Computed values

Pb5SSe2Te2 (space group I4mm) by r2SCAN+SOC => formation energy from the elements -0.48 eV atom⁻¹